First-principles data

compound	symmetry	case	method	result
HfOSe	P213, no. 198	electron carriers	HSE06 + SOC	S at carrier concentration 1e+18 cm⁻³ and T = 900 K -756 μV K⁻¹; S at carrier concentration 1e+19 cm⁻³ and T = 900 K -558 μV K⁻¹; S at carrier concentration 1e+20 cm⁻³ and T = 900 K -361 μV K⁻¹; S at carrier concentration 1e+21 cm⁻³ and T = 900 K -172 μV K⁻¹
MgO6PtSr3	R-3c, no. 167	temperature: 300 K	r2SCAN meta-GGA	κph ∥ a 4.7 W/m·K; lattice thermal conductivity along the b axis 4.7 W/m·K; LTC along the c-axis 6.5 W/m·K